Computed values

RPBE//r²SCAN+rVV10 run on (100)-oriented Si0.5Ge0.5 with a 2×1 surface whose dimer atoms each carry one H, etch step (*Si)Si(OH)3 + H2O(g) + H2O(g) → *SiH + H2O(g) + Si(OH)4(g) (H2O breaking the last Si-Si back bond, with a second H2O as the proton's relay; once the site has reacted with 2 H2O), starting coordination of the Si site: 3 O at 1.63, 1.64, 1.65 Å + 1 Si at 2.36 Å, scissile bond 2.36 Å, A_cell = 1.22 nm² (remark: r2SCAN+rVV10 missed its lab check on barriers; may include the relief of strain in an etched pit; one random arrangement of the alloy) finished: reverse barrier from the adsorbed products = 2.07 eV
RPBE//r²SCAN+rVV10 run on β-Si3N4(0001) with mixed NH2 (6.0 per nm²) and NH (6.0 per nm²) termination, reaction N-SiCl3* + N2H4 → N-SiCl2(NHNH2)* + HCl (co-reactant's ligand exchange; following N-H* + SiCl4 → N-SiCl3* + HCl; the grafted Si is bonded to one NH of the surface), 1.50 nm² supercell (remark: r2SCAN+rVV10 missed its lab check on barriers; other bonds change too) finished: reverse barrier from the adsorbed products = 0.85 eV, overall activation energy, largest rise from any state to a later one, with desorption included = 0.75 eV
hybrid DFT (HSE06) run on Si3≡Si• dangling bond near the HfSiO4/Si(001) interface, 0.6 Å into the Si from interface 1, the upper (001) face of Si against HfSiO4, total charge 0, reaction: Si• + H2O → Si-OH + H (remark: one path at one site in one model; the released atom ends up bonded, not free; an end point may not be fully relaxed; more than one step, with one saddle converged; the path dips below its end; the products have a lower arrangement; not checked against measurements) finished: reverse reaction barrier = 0.57 eV
r²SCAN+rVV10 run on α-cristobalite SiO2(101) with single silanols (one OH per surface Si) at 4.9 per nm², reaction O-H* + Hf(NEtMe)4 → O-Hf(NEtMe)3* + HNEtMe (first ligand exchange), 1.63 nm² supercell (remark: this method missed its lab check on barriers; a barrierless path may exist; a lower path may exist; other bonds change too) finished: reverse barrier from the adsorbed products = 1.72 eV, overall activation energy, largest rise from any state to a later one, with desorption included = 0.29 eV
HSE06-D3(BJ)//r²SCAN+rVV10 run on GaN(0001), with three F for every four top Ga atoms, etch step *GaF + HF(g) → *GaF-F + H (on 1 N) (HF splitting its H-F bond), initial first coordination shell of one N: four Ga neighbors at 1.95, 1.95, 1.95, 1.97 Å, in-plane cell area 1.05 nm² (remark: not checked against measurements; a higher saddle may lie on the way; a lower path may exist; the polar slab has an unscreened field; the saddle covers only a later part of the step; the saddle covers only part of the step) finished: activation energy of the reverse reaction = 0.70 eV
HISS run on a regular Si-O bond near the interface of HfO2/SiO2 on Si0.75Ge0.25(001) strained to Si, 0.5 Å into the amorphous SiO2 from interface 1, the upper (001) face of Si0.75Ge0.25 against SiO2, total charge 0, reaction: Si-O + NH3 → Si-NH2 + H-O (remark: one path at one site in one model; may include a change elsewhere in the stack; the products have a lower arrangement; not checked against measurements) finished: reverse reaction barrier = 0.69 eV, energy difference between final and initial states, E_f − Ei = 2.44 eV
DFT (r2SCAN) run on an O vacancy near the interface of amorphous ZrO2 on amorphous Al2O3, 1.9 Å into the amorphous Al2O3 from interface 1, total charge +1, reaction: H in the O vacancy → the vacancy + H on a nearby anion (remark: one path at one site in one model; the products have a lower arrangement; not checked against measurements) finished: reverse reaction barrier = 1.07 eV
RPBE//r²SCAN+rVV10 run on 2×1 reconstruction of the clean Si(001) surface, reaction Si2H6(g) → Si2H5* + H* (dissociative adsorption; Si2H5 goes to the Ga atom and H to the Si atom) at the two atoms of one dimer (bare Si and bare Ga), 2.36 nm² supercell (remark: r2SCAN+rVV10 missed its lab check on barriers; one fragment hasn't reached its own site; other bonds change too) finished: activation energy of the reverse reaction = 0.52 eV